Computed values

formula	system	theory	remark	defect-induced ΔEB(Mo 3d) (initial state, averaged over 2 atoms 2.4 Å from the defect center, lower of 2 distinct values there) [eV]	defect-induced ΔEB(Mo 3d) (initial state, one atom 2.4 Å from the defect center, higher of 2 distinct values there) [eV]	change in S 2p binding energy on introducing the defect (initial-state model, 2-atom average at 3.0 Å from the defect centre) [eV]	defect-induced ΔEB(S 2p) (initial state, one atom 3.1 Å from the defect center, 3rd highest of 3 distinct values there) [eV]	defect-induced initial-state S 2p core-level shift averaged over 3 atoms at 3.1 Å from the defect centre, 2nd highest of the 3 groups at that distance [eV]	defect-induced S 2p core-level binding energy shift (initial-state approximation, single atom at 3.1 Å from the defect centre, highest-valued of 3 groups there) [eV]
a-HfO2/ML-MoS2	S vacancy (charge -1; spin moment 1 μB; 1.5 Å into the monolayer MoS2 from the interface; nearest its centre are Mo at 2.4 Å, Mo at 2.4 Å and Mo at 2.4 Å) in a stack	PBEsol on HSE06+D3(BJ) geometries	atoms' shifts narrowly missed their lab check; one small model of the interface	-0.73	-0.47	-0.36	-0.58	-0.34	-0.30